DFT results

formula  case  functional  remark  result
InGaZnO4 (amorphous, low density, 5.24 g/cm³)  Ga atom (with a share of the trapped electrons; neighbours O at 1.91, 1.92 and 1.94 Å; nearest metal Zn at 2.51 Å; 1.72 Å from the defect) at an O vacancy holding one H (charge -1; as H on metal; the missing O was bonded to 1 Ga and 2 Zn; nearest metals Zn at 1.6 Å, Ga at 1.7 Å, Zn at 2.1 Å, Zn at 2.8 Å and Zn at 3.7 Å)  HSE06 on r2SCAN geometries  such values missed their lab check; a learned potential made the glass; it may ionize in a larger cell; metals trap two of the electrons, and in HSE06 such forms are almost never as stable as charge +1  C_Q (e²qQ/h) of ⁷¹Ga -19.4 MHz; η (EFG) 0.63
amorphous In-Ga-Zn oxide (In:Ga:Zn = 1:3:2)  Ga atom (bonded to 5 O; 3.95 Å from the defect) at interstitial H (charge -1; as H on metal; nearest metals In at 1.8 Å, Ga at 2.7 Å, Ga at 2.7 Å, Zn at 2.8 Å and Zn at 2.9 Å)  LAK on r2SCAN geometries  such values missed their lab check; a learned potential made the glass; usually not the lowest form at this charge  C_Q (e²qQ/h) of ⁷¹Ga 23.1 MHz
amorphous Ga2O3  Ga atom (bonded to 5 O; 2.46 Å from the defect) at interstitial H (charge -1; as a hydroxyl; nearest metals Ga at 2.4 Å, Ga at 2.5 Å, Ga at 2.5 Å, Ga at 2.6 Å and Ga at 2.7 Å)  DFT (r2SCAN)  such values missed their lab check; a learned potential made the glass; metals trap two of the electrons, and in HSE06 such forms are almost never as stable as charge +1; includes a lasting rearrangement of the glass  C_Q (e²qQ/h) of ⁷¹Ga -12.9 MHz; η (EFG) 0.80
amorphous In-Ga-Zn oxide (In:Ga:Zn = 2:2:1)  Ga atom (bonded to 4 O at 1.84 to 1.86 Å), defect-free, quenched sample 5  LAK on r2SCAN geometries  such values missed their lab check; a learned potential made the glass  C_Q (e²qQ/h) of ⁷¹Ga -6.9 MHz
amorphous ternary oxide containing indium and gallium in a mole ratio of 1 to 5  Ga atom (bonded to 4 O; 3.86 Å from the defect) at an O vacancy (charge 0; the missing O was bonded to 3 Ga; nearest metals Ga at 1.5 Å, Ga at 1.6 Å, Ga at 2.2 Å, Ga at 3.5 Å and Ga at 3.9 Å)  HSE06 on r2SCAN geometries  such values missed their lab check; a learned potential made the glass  C_Q (e²qQ/h) of ⁷¹Ga -11.5 MHz
amorphous In-Ga-Zn-O (In:Ga:Zn = 1:2:1)  Ga atom (bonded to 4 O; 3.73 Å from the defect) at an O vacancy holding one H (charge +1; as H on metal; the missing O was bonded to 3 In and 1 Ga; nearest metals In at 1.9 Å, In at 2.5 Å, In at 2.6 Å, Ga at 2.7 Å and Zn at 3.0 Å)  DFT (r2SCAN)  such values missed their lab check; a learned potential made the glass; includes a lasting rearrangement of the glass  C_Q (e²qQ/h) of ⁷¹Ga 20.2 MHz; η (EFG) 0.44
amorphous In-Ga oxide (In:Ga = 3:1)  Ga atom (bonded to 4 O; 2.58 Å from the defect) at an O vacancy (charge +2; the missing O was bonded to 2 In and 2 Ga; nearest metals In at 2.2 Å, Ga at 2.4 Å, In at 2.5 Å, Ga at 2.6 Å and Ga at 3.4 Å)  LAK on r2SCAN geometries  such values missed their lab check; a learned potential made the glass; includes a lasting rearrangement of the glass  C_Q (e²qQ/h) of ⁷¹Ga 22.4 MHz
amorphous ternary oxide containing gallium and zinc in a mole ratio of 5 to 1  Ga atom (bonded to 4 O at 1.81 to 1.96 Å), no defects, quench #1  r2SCAN with semicore states  such values missed their lab check; a learned potential made the glass  C_Q (e²qQ/h) of ⁷¹Ga 18.2 MHz